Formula	Space group	Case	Functional	Result
Tl2ZrF6	P-3m1	at 2.5 GPa	SOGGA	ε(0) 20.8
Cs₂F₄Zn	I4/mmm, No. 139	-	PET-MAD-S 1.6 (machine-learned potential)	Hill shear modulus 15.80 GPa; polycrystalline Young's modulus (Hill) 41.35 GPa; elastic constant C11 63.43 GPa; elastic constant C12 27.02 GPa; elastic constant C13 22.18 GPa; elastic constant C33 56.41 GPa